Q: What does AM05 give for Ca1 Ni3 Si2 in P6/mmm?
A: The density of states N(E) averaged over approximately E$_F$ ± 0.4 eV is 0.559 states/eV per atom.

Task: estimate the DFT-PBEsol result for Ga replacing B (Ga$_\text{B}$) (site 2 of 3) in hP12-tungsten diboride in P6$_3$/mmc (sublattice concentration 1/32).
Answer: density of states N(E) averaged over approximately E$_F$ ± 0.4 eV 0.277 states/eV per atom

Q: What does DFT (LDA) give for Hg replacing Au (Hg$_\text{Au}$) (14-fold site) in Ag3 Au3 Mg2 in Immm (sublattice concentration 1/12)?
A: The density of states N(E) averaged over approximately E$_F$ ± 0.4 eV is 0.288 states/eV per atom.

Task: estimate the TPSS result for Ru replacing Ir (Ru$_\text{Ir}$) in iridium dioxide in P4$_2$/mnm (sublattice concentration 1/8).
Answer: density of states N(E) averaged over approximately E$_F$ ± 0.4 eV 0.478 states/eV per atom